{"compound": "bare Ti(0001)", "system": "surface Ti atom (bonded to 2 H and 9 Ti, and to C and N of the adsorbate; 0.3 Å above the adsorbate-free surface's top heavy atom; one of 2 alike) beside reacted SiMe3(NHSiMe3) (split into C6H12NSi2 (on Ti) and 7 × H (on Ti)), coverage 0.84 per nm²", "method": "RPBE ΔSCF on r2SCAN+rVV10 geometries", "remark": "its lab check passed, but had no case like this; other products may be lower", "EB(Ti 2p3/2) (EF = 0, calibrated to one experimental line) [eV]": 454.11, "Ti 2p3/2 CLS relative to the substrate component [eV]": 0.37}
{"compound": "hexagonal SiC (4H, P6₃mc) with 1.3×10²¹ Be atoms/cm³ occupying 2.78% of the C positions", "system": "neutral dopant in a periodic supercell, quasi-cubic site with 4 Si neighbors, undoped r2SCAN lattice parameters, 3m site symmetry, without SOC", "method": "HSE06 on r2SCAN geometries", "remark": "not checked against measurements; another form is close in energy, and other methods may prefer it; the valence band edge is ill-defined", "theoretical mean energy of the third-lowest minority-spin impurity band in the gap (above the valence band edge) [eV]": 2.07, "theoretical bottom of the third-lowest minority-spin impurity band in the gap (above the valence band edge) [eV]": 2.00, "theoretical top of the third-lowest minority-spin impurity band in the gap (above the valence band edge) [eV]": 2.26, "filling of the third-lowest minority-spin impurity band in the gap [%]": 0.0, "share on Be of the third-lowest minority-spin impurity band in the gap [%]": 26, "share on Be's neighbors of the third-lowest minority-spin impurity band in the gap [%]": 31}
{"compound": "missing O atom near the interface of a Si₂N₂O film on Si(001)", "system": "layer: amorphous Si₂N₂O, distance from interface 1: 4.0 Å, bonded atoms: 2 Si", "method": "HSE06", "remark": "one site in one model; this method missed its lab check", "isotropic hyperfine coupling constant A_iso of the 29Si nucleus with the most spin density, charge state +1 [MHz]": -870.2}
{"compound": "N_O near the a-Al₂O₃/a-InGaZnO₄ interface", "system": "d_int = 6.5 Å (in a-InGaZnO₄, from interface #1)", "method": "HSE06", "remark": "one site in one model; the glass itself may hold the carrier; includes a wider rearrangement of the stack; a lower state of another sort isn't counted; an unsure charge correction; its depth differs with its charge; this method missed its lab check", "(+5/+3) charge transition level above the a-InGaZnO₄ VBM [eV]": 1.80}
{"compound": "bixbyite In₂O₃ exposing an adsorbate-free (111) plane", "system": "N atom (bonded to 2 C and Hf, and to In of the surface; one of 2 alike) of intact adsorbed Hf(NMe2)4, 0.56 nm⁻² coverage", "method": "HSE06 ΔSCF on r2SCAN+rVV10 geometries", "remark": "its lab check passed, but had no case like this", "N 1s binding energy (referenced to the vacuum level of the adsorbate-free surface, calibrated to one measured line) [eV]": 403.78}
{"compound": "anatase-phase TiO₂(001) slab, originally clean, partially S-exchanged (3.1 O per nm² replaced)", "system": "simulation cell with a 1.28 nm² cross-section parallel to the surface", "method": "r2SCAN+rVV10", "remark": "from a provisional projection; the starting surface has a lower form", "mean ICOHP per S–Ti bond, added S with 2 Ti neighbours [eV]": -4.08, "avg. S-Ti bond order from ICOBI, added S on 2 Ti": 0.97}
{"compound": "monoclinic zirconium oxide", "system": "pair made of chlorine substituting for oxygen and scandium substituting for zirconium, charge +1, spin 1/2, on the O site with 3 Zr at a mean 2.09 Å, about C1 symmetry, nucleus: O with 4 Zr at 2.16 to 2.27 Å, 2.82 Å from the atom with the most spin", "method": "PBEsol on HSE06 geometries", "remark": "this charge is never the stable one", "¹⁷O isotropic hyperfine coupling constant [MHz]": -2.95, "anisotropic ¹⁷O hyperfine coupling constant b (A∥ = a + 2b) [MHz]": -4.67, "¹⁷O NQCC [MHz]": -0.87, "∫(ρ↑ − ρ↓) dV over the atom's Voronoi cell [electrons]": 0.028}
{"compound": "Int2 (In(OH)₂(H₂O)-AsH₂ + HF, In–As cleavage, InAs cluster model, aq.)", "system": "no further explicit waters, etchant at 1 mol/L, a path on which the metal first binds the new group; at this point: with the bond whole and a new group other than water on the metal", "method": "B3LYP-D4/C-PCM", "indium–arsenic separation along the bond to the leaving group [angstrom]": 2.677, "internuclear separation R(In–F) of the new bond [angstrom]": 2.104, "angle between the newly formed bond and the leaving-group bond [degrees]": 94}
{"compound": "gas-phase dissociative electron attachment e⁻ + Ta(NEt)I3 → Ta(NEt)I2 + I⁻", "method": "CCSD(T)//ωB97X-D3(BJ)", "remark": "not checked against measurements", "0 K thermochemical threshold energy [eV]": 0.49}
{"compound": "rearranged form of fluorinated hexagonal La2O3(0001), with F, after replacing 2.5 O per nm² by 2 F each", "system": "reaction O(surface) + 2 HF(g) → 2 F(surface) + H2O(g), 1.20 nm² cell", "method": "rev-vdW-DF2//r2SCAN+rVV10", "remark": "not checked against measurements; a rebuilt layer, which a real surface needn't reach", "coverage-averaged reaction energy, 0 → this coverage [eV]": -2.05, "ΔEr averaged over the coverage interval starting at 1.7 nm⁻² and ending at this coverage [eV]": -2.41}
{"compound": "2H-aluminum nitride", "system": "pair made of lithium substituting for aluminum and magnesium substituting for aluminum, charge 0, spin 3/2, about Cs symmetry, nucleus: Al with 4 N at 1.87 to 1.89 Å, 3.74 Å from the atom with the most spin, mean of 2 alike", "method": "DD-PBE0 on HSE06 geometries", "remark": "the isotropic part lacks core polarization", "²⁷Al isotropic hyperfine coupling constant [MHz]": -8.81, "b(²⁷Al) = (A∥ − A_iso)/2 [MHz]": 0.36}
{"compound": "reaction Ti(CH3)Cl3* + Si* → Ti(CH3)Cl2* + SiCl* on Si/Ti-terminated C54-TiSi2(131) (axes a < b < c)", "method": "r2SCAN+rVV10//rev-vdW-DF2", "remark": "the same calculation in rev-vdW-DF2 missed its lab check; the barrier may be too low, as DFT didn't follow the whole path", "transition-state energy relative to the separately adsorbed reactants [eV]": 0.99}
{"compound": "α-quartz silicon dioxide", "system": "pair made of carbon substituting for oxygen and a missing oxygen atom, total magnetization (μB): 1 for q = +1, 2 for q = 0", "method": "DD-r2SCAN + one-dimensional multiphonon theory with HSE06 coupling", "remark": "the spin is unsure; a lower electronic state was found; the carrier changes its orbital on the way; from an extrapolated curve; depends on where the coupling is taken; such values missed their lab check badly, and real capture can be far faster", "electron-capture cross section of the +1 charge state at 300 K, direct multiphonon process [cm²]": 5.1e-16}
{"compound": "fluorinated bixbyite Y2O3(111), with 3.1 F per nm²", "system": "reaction Y(OCH3)2* + F* + Si(CH3)3(OCH3)(g) → Y(OCH3)3* + SiF(CH3)3(g) at a top Y atom (originally bonded to 3 O and 3 F), 1.94 nm² cell", "method": "rev-vdW-DF2//r2SCAN+rVV10", "remark": "not checked against measurements", "reaction energy for uptake of the ligand [eV]": 0.03}
{"compound": "bare rutile SnO2(110)", "system": "reaction Sn(OiPr)4* + 4 H* (on O) → Sn vacancy holding 4 H + Sn(OiPr)4(g) at a top Sn atom (originally bonded to 5 O), 1.29 nm² cell", "method": "rev-vdW-DF2//r2SCAN+rVV10", "remark": "not checked against measurements; a state may be metastable; sensitive to the slab's thickness", "desorption energy (E_des) of the etch product [eV]": 2.92}
{"compound": "the reaction AlH3(N(CH3)3)* → AlH2(N(CH3)3)* + H* on Al-terminated NiAl(100)", "method": "harmonic transition-state theory on RPBE//rev-vdW-DF2", "200 °C forward rate constant, log10(k/s⁻¹)": 8.5, "300 °C forward rate constant, log10(k/s⁻¹)": 9.4, "400 °C forward rate constant, log10(k/s⁻¹)": 10.0, "base-10 logarithm of the per-site reverse rate constant in s⁻¹ at 300 °C and unit coverages": 8.7, "log10 of the fraction of gas-phase collisions with the surface that lead to reaction at 300 °C": 0.0}
{"compound": "Janus 2H MoSSe monolayer (no substrate) with substitutional Ti_Mo", "method": "rev-vdW-DF2", "remark": "not checked against measurements", "formation energy for charge state q = 0, with μ_Ti from hexagonal close-packed Ti and μ_Mo from body-centered cubic Mo [eV]": -0.21}
{"compound": "the reaction Ir(CH2CHCHCH2)(Cp)* + O* → Ir(CH2CHCHCH2)* + cyclo[CH(O)CHCHCHCH]* on Ir(100)", "method": "r2SCAN+rVV10//rev-vdW-DF2", "remark": "this method puts whole depositions too far uphill", "reaction energy with each species adsorbed separately [eV]": -3.96}
{"compound": "Si₂₈B₂₄N₅₄C₈H₁₀ model of amorphous SiBCN with 8 at.% hydrogen", "system": "reaction Si-N + CH3OH → Si-OCH3 + H-N of one molecule with one Si-N bond, at one 1.84 Å bond picked for a low transition state and for a low product, with the attacked Si bonded to 4 N, and the leaving N to 3 Si at angles of 108° and 129° to the bond, before the molecule comes", "method": "r2SCAN+rVV10", "remark": "the glass is a bond-switching model", "partial charge of the attacked silicon from Bader analysis [e]": 3.05, "QTAIM charge of the leaving N atom [e]": -2.28}
{"compound": "hydroxyl-terminated monoclinic HfO₂ (1̄11) (terminal OH: 2.3 nm⁻², bridging OH: 2.3 nm⁻², H₂O: 2.3 nm⁻²)", "system": "surface O atom (bonded to H and 2 Hf, and to Ti of the adsorbate; 1.0 Å below the adsorbate-free surface's top heavy atom) beside the adsorbed product of the step O-H* + Ti(OiPr)4 → O-Ti(OiPr)3* + iPrOH, 0.76 nm⁻² coverage", "method": "HSE06 ΔSCF on r2SCAN+rVV10 geometries", "remark": "its lab check passed, but had no case like this; the product may have lower forms", "O 1s binding energy (referenced to the vacuum level of the adsorbate-free surface, calibrated to one measured line) [eV]": 536.63, "O 1s CLS relative to the substrate component [eV]": 1.90}
{"compound": "amorphous indium-zinc oxide (1:5 In:Zn)", "system": "O atom (bonded to 4 Zn; 2.89 Å from the defect) at an O vacancy (charge +2; the missing O was bonded to 4 Zn; nearest metals Zn at 1.9 Å, Zn at 1.9 Å, Zn at 2.1 Å, Zn at 2.3 Å and Zn at 3.4 Å)", "method": "LAK on r2SCAN geometries", "remark": "such values missed their lab check; a learned potential made the glass; includes a lasting rearrangement of the glass", "NQCC C_Q for ¹⁷O [MHz]": -2.18}
{"compound": "molybdenum", "space_group": "Im3̄m", "system": "Ga substituting for Mo at a ⟨100⟩ edge dislocation, ⟨100⟩(011) slip system, dislocation line along ⟨011⟩, one defect every 8.9 Å along the dislocation", "method": "PBEsol", "remark": "the same calculation in r2SCAN missed its lab check in other metals", "Eb to the dislocation, positive if attractive [eV]": 1.20}
{"compound": "Zr(N(CH3)2)3Cp adsorbed on Al-terminated D023-ZrAl3(110)", "method": "rev-vdW-DF2", "remark": "this method missed its lab check on binding energies", "Gibbs free energy change on adsorption (harmonic) at 200 °C and 10 Pa [eV]": 0.13, "Gibbs free energy change on adsorption (harmonic) at 300 °C and 10 Pa [eV]": 0.48, "Gibbs free energy change on adsorption (harmonic) at 400 °C and 10 Pa [eV]": 0.83}
{"compound": "bare GaAs(110)", "system": "etch step (*As)2(*AsH)GaF → the surface without it + GaF(g) (GaF leaving; once the site has reacted with 1 HF), 1.35 nm² cell", "method": "r2SCAN+rVV10", "remark": "not checked against measurements", "reaction energy for infinitely separated products [eV]": 2.73, "energy required to desorb the volatile reaction product [eV]": 1.05}
{"compound": "1H-MoTe₂ monolayer, free-standing, with one top-side Te point vacancy and one Nb atom", "system": "at the highest point of the minimum-energy path through the sheet", "method": "r2SCAN+rVV10", "remark": "the top is a crossing of two electronic states", "deformation energy of the sheet [eV]": 1.03}
{"compound": "the gas-phase protolysis SiH2I2 + CH3SH → SiH2ISCH3 + HI", "method": "ωB97M-V//ωB97X-D3(BJ)", "ratio of the Eckart tunneling-corrected to the uncorrected rate constant for the highest TS at 100 °C": 1, "ratio of the Eckart tunneling-corrected to the uncorrected rate constant for the highest TS at 200 °C": 1, "ratio of the Eckart tunneling-corrected to the uncorrected rate constant for the highest TS at 300 °C": 1, "ratio of the Eckart tunneling-corrected to the uncorrected rate constant for the highest TS at 400 °C": 1}
{"compound": "a Ge dangling bond (backed by two Si and one Ge) with N in place of the Ge near the interface of SiO2 on relaxed Si0.5Ge0.5(001)", "system": "0.9 Å into the Si0.5Ge0.5 from interface 1", "method": "HISS", "remark": "one site in one model; one charge is only metastable; the same calculation in HSE06 missed its lab check", "0/-1 trap level above the Si₀.₅Ge₀.₅ valence band edge [eV]": 1.27, "0/-2 trap level above the Si₀.₅Ge₀.₅ valence band edge [eV]": 1.26, "-1/-2 trap level above the Si₀.₅Ge₀.₅ valence band edge [eV]": 1.25}
{"compound": "O vacancy near the a-Al₂O₃/ZnO(112̄0) interface", "system": "layer: amorphous Al₂O₃, distance from interface 2: 4.2 Å, bonded atoms: 3 Al", "method": "TASK", "remark": "one site in one model; shallow levels aren't counted; a lower structure may be missing", "equilibrium defect charge state across the full band gap of ZnO [e]": 2}
{"compound": "gaseous WOCl4(py)", "system": "name: tetrachlorooxo(pyridine)tungsten", "method": "binary-encounter-Bethe (BEB) theory on G0W0 levels//ωB97X-D3(BJ)", "remark": "not checked against measurements", "Maxwellian electron-impact ionization rate coefficient at Te = 2 eV [m³/s]": 6.7e-16, "Maxwellian electron-impact ionization rate coefficient at Te = 3 eV [m³/s]": 6.1e-15, "Maxwellian electron-impact ionization rate coefficient at Te = 5 eV [m³/s]": 4.3e-14, "Maxwellian electron-impact ionization rate coefficient at Te = 10 eV [m³/s]": 2.3e-13}
{"compound": "BP (F-43m) with Be on 1.56% of the B sites (6.7×10²⁰ cm⁻³)", "system": "periodic array of neutral dopants, at the undoped r2SCAN lattice, no spin-orbit coupling", "method": "r2SCAN", "remark": "not checked against measurements", "no. of itinerant holes per dopant atom": 1}
{"compound": "tungsten", "space_group": "Im3̄m", "system": "ordered alloy with Hf substituting for 1 of 16 W atoms, charge-neutral W₁₅Hf cell with Pm-3m symmetry, uniaxial tensile loading along [100], all other stress components relaxed to zero", "method": "RPBE", "Cauchy stress at 1% tensile strain [GPa]": 3.70, "Cauchy stress at 2.5% tensile strain [GPa]": 8.76, "Cauchy stress at 5% tensile strain [GPa]": 15.7, "Cauchy stress at 7.5% tensile strain [GPa]": 20.7, "Cauchy stress at 10% tensile strain [GPa]": 24.1, "Cauchy stress at 12.5% tensile strain [GPa]": 26.1}
{"compound": "a-In–Ga–Zn–O with cation ratio In:Ga:Zn = 3:1:2", "system": "O atom (bonded to 2 In, 1 Ga and 1 Zn; 2.71 Å from the defect) at interstitial H (charge +1; as a hydroxyl; nearest metals Zn at 2.4 Å, In at 2.5 Å, Zn at 2.7 Å, In at 2.8 Å and Ga at 2.8 Å)", "method": "r2SCAN", "remark": "such values missed their lab check; a learned potential made the glass", "NQCC C_Q for ¹⁷O [MHz]": 3.20, "quadrupole asymmetry parameter η": 0.55}